Y2CoC4 (Ibam) was studied in r2SCAN, where its EFG tensor eigenvalue V_zz for Y equals 3.29 ×10²¹ V/m², its asymmetry parameter η of the Y EFG tensor equals 0.27, its EFG tensor eigenvalue V_zz for Co equals -4.74 ×10²¹ V/m², its asymmetry parameter η of the Co EFG tensor equals 0.02, its absolute value of eQV_zz/h at the cobalt nucleus equals 48.1 MHz and its highest-frequency Co NQR line equals 10.3 MHz.
Within r2SCAN, CaPt5B2 (Immm, no. 71) is found to have an EFG tensor eigenvalue V_zz for Ca of 1.91 ×10²¹ V/m², an asymmetry parameter η of the Ca EFG tensor of 0.19, an absolute value of eQV_zz/h at the calcium nucleus of 1.88 MHz, a highest-frequency Ca NQR line of 0.401 MHz, an EFG tensor eigenvalue V_zz for B of 1.51 ×10²¹ V/m² and an asymmetry parameter η of the B EFG tensor of 0.29.
Within r2SCAN, ScZrW4 (F-43m, no. 216) is found to have an EFG tensor eigenvalue V_zz for Sc of 0.00 ×10²¹ V/m², an EFG tensor eigenvalue V_zz for Zr of 0.00 ×10²¹ V/m², an EFG tensor eigenvalue V_zz for W of -14.1 ×10²¹ V/m² and an asymmetry parameter η of the W EFG tensor of 0.00.
Within r2SCAN, CaLaAgF6 (P3, no. 143) is found to have an EFG tensor eigenvalue V_zz for La of -1.80 ×10²¹ V/m², an asymmetry parameter η of the La EFG tensor of 0.00, an absolute value of eQV_zz/h at the lanthanum nucleus of 8.95 MHz and a highest-frequency La NQR line of 1.92 MHz.
CaY12Ni6 (Im-3) was studied in r2SCAN, where its EFG tensor eigenvalue V_zz for Ca equals 0.00 ×10²¹ V/m², its EFG tensor eigenvalue V_zz for Y equals -4.83 ×10²¹ V/m², its asymmetry parameter η of the Y EFG tensor equals 0.28, its EFG tensor eigenvalue V_zz for Ni equals 7.07 ×10²¹ V/m², its asymmetry parameter η of the Ni EFG tensor equals 0.49 and its absolute value of eQV_zz/h at the nickel nucleus equals 27.7 MHz.
Within r2SCAN+rVV10, La3RuTe (Pnma, no. 62) is found to have an EFG tensor eigenvalue V_zz for Ru of 15.1 ×10²¹ V/m², an asymmetry parameter η of the Ru EFG tensor of 0.06, an absolute value of eQV_zz/h at the ruthenium nucleus of 168 MHz, a highest-frequency Ru NQR line of 50.4 MHz, an EFG tensor eigenvalue V_zz for Te of -1.60 ×10²¹ V/m² and an asymmetry parameter η of the Te EFG tensor of 0.73.
Within r2SCAN, Nb4FeSi (P4/mcc, no. 124) is found to have an EFG tensor eigenvalue V_zz for Nb of 4.46 ×10²¹ V/m², an asymmetry parameter η of the Nb EFG tensor of 0.16, an absolute value of eQV_zz/h at the niobium nucleus of 34.5 MHz, a highest-frequency Nb NQR line of 5.74 MHz, an EFG tensor eigenvalue V_zz for Fe of 0.83 ×10²¹ V/m² and an asymmetry parameter η of the Fe EFG tensor of 0.00.
La(SO4)Cl (P2_1/c, no. 14) was studied in r2SCAN, where its EFG tensor eigenvalue V_zz for La equals 11.6 ×10²¹ V/m², its asymmetry parameter η of the La EFG tensor equals 0.25, its absolute value of eQV_zz/h at the lanthanum nucleus equals 57.8 MHz, its highest-frequency La NQR line equals 12.3 MHz, its EFG tensor eigenvalue V_zz for S equals 1.47 ×10²¹ V/m² and its asymmetry parameter η of the S EFG tensor equals 0.94.
Sr2EuCu2NbO8 (I4/mcm) was studied in r2SCAN+U, where its EFG tensor eigenvalue V_zz for Sr equals 1.47 ×10²¹ V/m², its asymmetry parameter η of the Sr EFG tensor equals 0.21, its absolute value of eQV_zz/h at the strontium nucleus equals 10.8 MHz, its highest-frequency Sr NQR line equals 1.79 MHz, its EFG tensor eigenvalue V_zz for Cu equals -12.0 ×10²¹ V/m² and its asymmetry parameter η of the Cu EFG tensor equals 0.00.
Pd6SnTeS (I4mm, no. 107) was studied in r2SCAN, where its EFG tensor eigenvalue V_zz for Sn equals -3.00 ×10²¹ V/m², its asymmetry parameter η of the Sn EFG tensor equals 0.00, its EFG tensor eigenvalue V_zz for Te equals -7.37 ×10²¹ V/m², its asymmetry parameter η of the Te EFG tensor equals 0.00, its EFG tensor eigenvalue V_zz for S equals 2.28 ×10²¹ V/m² and its asymmetry parameter η of the S EFG tensor equals 0.00.
TiMnCo2Ir2In2 (P-4m2, no. 115) was studied in r2SCAN, where its EFG tensor eigenvalue V_zz for Ti equals 0.30 ×10²¹ V/m², its asymmetry parameter η of the Ti EFG tensor equals 0.00, its absolute value of eQV_zz/h at the titanium nucleus equals 1.78 MHz, its highest-frequency Ti NQR line equals 0.382 MHz, its EFG tensor eigenvalue V_zz for Mn equals -0.24 ×10²¹ V/m² and its asymmetry parameter η of the Mn EFG tensor equals 0.00.
Within r2SCAN, Ta4Nb3Pd (P4/mmm, no. 123) is found to have an EFG tensor eigenvalue V_zz for Pd of -8.27 ×10²¹ V/m², an asymmetry parameter η of the Pd EFG tensor of 0.00, an absolute value of eQV_zz/h at the palladium nucleus of 132 MHz and a highest-frequency Pd NQR line of 39.6 MHz.
Sr3Ag2Zn9 (Immm, no. 71) was studied in r2SCAN, where its EFG tensor eigenvalue V_zz for Ag equals 8.89 ×10²¹ V/m² and its asymmetry parameter η of the Ag EFG tensor equals 0.34.
K3Li(SeO3)2 (P-3m1) was studied in r2SCAN, where its EFG tensor eigenvalue V_zz for Li equals 0.00 ×10²¹ V/m², its EFG tensor eigenvalue V_zz for Se equals -32.4 ×10²¹ V/m², its asymmetry parameter η of the Se EFG tensor equals 0.00, its EFG tensor eigenvalue V_zz for O equals 13.9 ×10²¹ V/m², its asymmetry parameter η of the O EFG tensor equals 0.10 and its absolute value of eQV_zz/h at the oxygen nucleus equals 8.61 MHz.
Within r2SCAN+rVV10, NiPdAu2Bi6 (P2_1/c, no. 14) is found to have an EFG tensor eigenvalue V_zz for Ni of 1.11 ×10²¹ V/m², an asymmetry parameter η of the Ni EFG tensor of 0.64, an absolute value of eQV_zz/h at the nickel nucleus of 4.33 MHz, a highest-frequency Ni NQR line of 2.31 MHz, an EFG tensor eigenvalue V_zz for Pd of -2.93 ×10²¹ V/m² and an asymmetry parameter η of the Pd EFG tensor of 0.43.
Sr3Ca2Pd2 (C2/m, no. 12) was studied in r2SCAN, where its EFG tensor eigenvalue V_zz for Ca equals 1.59 ×10²¹ V/m², its asymmetry parameter η of the Ca EFG tensor equals 0.19, its absolute value of eQV_zz/h at the calcium nucleus equals 1.57 MHz, its highest-frequency Ca NQR line equals 0.335 MHz, its EFG tensor eigenvalue V_zz for Pd equals -3.19 ×10²¹ V/m² and its asymmetry parameter η of the Pd EFG tensor equals 0.74.
Within r2SCAN+U, TlZn2PuCl8 (R-3, no. 148) is found to have an EFG tensor eigenvalue V_zz for Tl of 4.02 ×10²¹ V/m², an asymmetry parameter η of the Tl EFG tensor of 0.05, an EFG tensor eigenvalue V_zz for Zn of -4.81 ×10²¹ V/m², an asymmetry parameter η of the Zn EFG tensor of 0.04, an absolute value of eQV_zz/h at the zinc nucleus of 14.2 MHz and a highest-frequency Zn NQR line of 4.25 MHz.
ZnRu2(NH3)6Br7 (P2_1/m, no. 11) was studied in r2SCAN+rVV10, where its EFG tensor eigenvalue V_zz for Zn equals 1.63 ×10²¹ V/m², its asymmetry parameter η of the Zn EFG tensor equals 0.39, its absolute value of eQV_zz/h at the zinc nucleus equals 4.82 MHz and its highest-frequency Zn NQR line equals 1.40 MHz.
Within r2SCAN, Sc3Zr3RuTe2 (P-62m) is found to have an EFG tensor eigenvalue V_zz for Te of -7.29 ×10²¹ V/m² and an asymmetry parameter η of the Te EFG tensor of 0.00.
Tl2PdSe2 (Pbam, no. 55) was studied in r2SCAN+rVV10, where its EFG tensor eigenvalue V_zz for Tl equals -13.1 ×10²¹ V/m², its asymmetry parameter η of the Tl EFG tensor equals 0.16, its EFG tensor eigenvalue V_zz for Se equals -17.0 ×10²¹ V/m² and its asymmetry parameter η of the Se EFG tensor equals 0.04.
CaRhIn5 (P4/mmm) was studied in r2SCAN, where its EFG tensor eigenvalue V_zz for Ca equals 0.24 ×10²¹ V/m², its asymmetry parameter η of the Ca EFG tensor equals 0.00, its absolute value of eQV_zz/h at the calcium nucleus equals 0.236 MHz, its highest-frequency Ca NQR line equals 0.051 MHz, its EFG tensor eigenvalue V_zz for Rh equals -0.69 ×10²¹ V/m² and its asymmetry parameter η of the Rh EFG tensor equals 0.00.
MgPd2Zn2 (P4/mbm, no. 127) was studied in r2SCAN, where its EFG tensor eigenvalue V_zz for Mg equals 1.17 ×10²¹ V/m², its asymmetry parameter η of the Mg EFG tensor equals 0.00, its absolute value of eQV_zz/h at the magnesium nucleus equals 5.65 MHz, its highest-frequency Mg NQR line equals 1.70 MHz, its EFG tensor eigenvalue V_zz for Pd equals -7.36 ×10²¹ V/m² and its asymmetry parameter η of the Pd EFG tensor equals 0.19.
Within r2SCAN+U, Sr3Fe3SbSi2O14 (P321, no. 150) is found to have an EFG tensor eigenvalue V_zz for Sr of -2.42 ×10²¹ V/m², an asymmetry parameter η of the Sr EFG tensor of 0.99, an absolute value of eQV_zz/h at the strontium nucleus of 17.9 MHz, a highest-frequency Sr NQR line of 2.73 MHz, an EFG tensor eigenvalue V_zz for Fe of -6.53 ×10²¹ V/m² and an asymmetry parameter η of the Fe EFG tensor of 0.12.
Mg2Rh2As (P4/mbm, no. 127) was studied in r2SCAN, where its EFG tensor eigenvalue V_zz for As equals 9.29 ×10²¹ V/m², its asymmetry parameter η of the As EFG tensor equals 0.00, its absolute value of eQV_zz/h at the arsenic nucleus equals 69.9 MHz and its highest-frequency As NQR line equals 34.9 MHz.